Simulation summary

compound & space group & case & method & result & measured \\
\hline
(31-2) Fe2Pd5 surface & C2/c & - & DFT-r2SCAN & surface energy per unit area 1.66 J/m² & - \\
(110) Y5CdTe4 surface & I4/m & - & r²SCAN+rVV10 & surface energy per unit area 0.77 J/m² & - \\
indium arsenide & - & - & r²SCAN+rVV10 & κ_lat along the a axis at 300 K from the phonon Boltzmann equation in r2SCAN 26.81 W/(m·K); κ_lat,b (300 K, BTE, r2SCAN) 26.81 W/(m·K); phonon thermal conductivity along the c axis at 300 K from r2SCAN Boltzmann transport calculations 26.81 W/(m·K); mean free path above which phonons carry half of the heat at 300 K (Boltzmann transport, r²SCAN) 434.8 nm; isotropic average of the lattice thermal conductivity tensor at 300 K without isotopic disorder (phonon Boltzmann equation, r2SCAN meta-GGA) 26.87 W/(m·K); four-phonon contribution to the total scattering rate of heat-carrying phonons at 300 K (BTE, r2SCAN) 24.0 % & thermal conductivity 0.26 W/(cm K) (zincblende) \\
Ti2InC MAX phase & - & - & PBEsol with the coupling to phonons & electronic specific heat coefficient γ 3.08 mJ/(mol K²) & - \\
SrSc2Te4 & Pnma & - & DFT-r2SCAN & formation energy per atom -1.61 eV/atom & - \\
CsSn2Bi2 & I4/mmm & - & r²SCAN+rVV10 & magnetic moment per atom 0.00 μB per atom & - \\
CaSn2P2 & P63/mmc & - & G₀W₀@r²SCAN & onset energy of fast electron-initiated impact ionization (G0W0) 4.59 eV; theoretical G0W0 band gap used for the impact ionization rates 1.02 eV; G0W0 quasiparticle lifetime of electrons 15 eV above the conduction band minimum 0.37 fs & - \\
Mg2VWO6 & P1 & - & r²SCAN+U & maximum local magnetic moment 1.54 μ_B; saturation magnetisation μ_0M_s 0.33 T; energy advantage of parallel spin alignment over the best alternative arrangement 3 meV per magnetic atom & - \\
cadmium metastannate & Pnma & - & DFT-r2SCAN & r2SCAN Boltzmann-transport lattice thermal conductivity κ_l along the best-conducting direction at 300 K 4.40 W/(m·K) & - \\
Mg2CdTeSe2 & Cmc21 & - & DFT-r2SCAN & shear modulus G 15 GPa; Young's modulus 42 GPa & - \\
ThCr2Si2-type KNi2Se2 & - & - & DFT-r2SCAN & bulk elastic modulus 44 GPa & - \\
BiSb3O9 & P21/m & - & DFT-HSE06 & theoretical smallest direct band-gap energy E_g,dir 3.84 eV; ρ 7.25 g/cm3; ΔE vs. competing phases -3 meV per atom & - \\
cadmium metaarsenate & P-31m & - & HSE06, on the structure from r²SCAN & electronic contribution to the relative permittivity at the HSE06 level 3.61 & - \\
lead aluminate & Ama2 & - & Boltzmann equation in r²SCAN & r2SCAN BTE coherent share of κ_lat at 300 K 16.27 %; κ_ph anisotropy ratio (max/min, 300 K, r2SCAN-BTE) 1.58; lattice thermal conductivity along the least conductive direction at 300 K (r2SCAN) 1.85 W/(m·K); average frequency-normalised phonon linewidth at 300 K (Boltzmann transport, r2SCAN) 2.85 %; average lattice thermal conductivity at 300 K from the Boltzmann transport equation with r2SCAN 2.27 W/(m·K) & - \\
Nb4W3Mo2 & P-3m1 & - & DFT-r2SCAN & magnetic moment per atom 0.00 μB per atom & - \\
VSCl & C2/m & - & Boltzmann equation in r²SCAN+rVV10 & r2SCAN BTE coherent share of κ_lat at 300 K 0.61 %; average frequency-normalised phonon linewidth at 300 K (Boltzmann transport, r2SCAN) 0.95 % & - \\
AgHgF6 & P-1 & - & DFT-HSE06 & theoretical bandgap energy 1.31 eV & - \\
ScCoGa3 & Pm-3m & - & DFT-r2SCAN & square root of the Fermi-surface average of v_F² 3.17 10⁵ m/s; plasma frequency for light polarized along a 2.54 eV; Drude plasma frequency for E ∥ b 2.54 eV; plasma energy along the c direction 2.54 eV & - \\
Sc4Ag3Ga & Im-3m & - & DFT-r2SCAN & theoretical bandgap energy 0.00 eV & - \\
magnesium cyanamide & R-3m & carriers: electrons & HSE06 with spin-orbit coupling where it matters, over all directions & electron effective mass m* 0.88 m₀ & - \\
Hf2AuAl3 & R-3m & (12-32) surface & r²SCAN+rVV10 & surface energy per unit area 2.18 J/m² & - \\
scheelite-type BaWO4 & I41/a & - & B3LYP & theoretical bandgap energy 6.64 eV & - \\
(010) CrB-type ZrPt surface & - & - & r²SCAN+rVV10 & surface energy per unit area 1.99 J/m² & - \\
lithium borocarbide & I4/mcm & - & DFT-HSE06 & magnetic moment per atom 0.00 μB per atom & - \\
wurtsalt ZnZrN2 & P3m1 & - & r²SCANh & formation energy per atom -1.15 eV/atom & - \\
PbLa2O2 & I4/mmm & - & r²SCAN+rVV10 & magnetic moment per atom 0.00 μB per atom & - \\
Ta2Al4C5 & R-3m & - & DFT-r2SCAN & transparency bandwidth above the lowest plasmon energy 0.00 eV; width of the hyperbolic energy window 0.95 eV; C* 9; L* 63; CIELAB a* 0.00; b* -8.6 & - \\
AgAl8 & I4/mmm & - & DFT-r2SCAN & shear modulus G 43 GPa; Young's modulus 111 GPa & - \\
TlHfTe2 & P-3m1 & (10-12) surface & DFT-r2SCAN & surface energy per unit area 0.31 J/m² & - \\
BaAu2SnS4 & C2221 & - & r²SCAN+rVV10 & static dielectric constant 11.6 & - \\
CaCrO3 & Pnma & - & r²SCAN+U & theoretical bandgap energy 0.64 eV & - \\
TaVP & Pnma & - & DFT-r2SCAN & atomic volume 13.8 Å³/atom & - \\